Calculated properties

bare Ru(0001) versus methylated amorphous SiO<sub>2</sub> (a model of SiOCH), with 2.8 Si-CH<sub>3</sub> and 1.4 OH per nm², initial uptake of (2,4-dimethylpentadienyl)(ethylcyclopentadienyl)ruthenium after the inhibitor acetic acid (100 Pa; a layer with a one-molecule gap in each cell wherever it stays, which leaves SiOCH with none), precursor partial pressure 10 Pa | transition-state theory on r2SCAN+rVV10 (no better than guessing on published processes) (remark: this method missed its lab check on sticking probabilities; first steps on ideal surfaces, not a film's selectivity; one patch of a glass that a learned potential made; the limits are for a further step that takes 1 s or no time; the slab may have a lower form; this approach missed its lab check on selectivity; uptake on Ru(0001) is rough; uptake on SiOCH may be too low) | lower limit of log10 of the uptake-rate ratio Ru(0001)/SiOCH at 150 °C -5.3 | upper limit of the log10 uptake-rate ratio Ru(0001)/SiOCH at 150 °C -3.8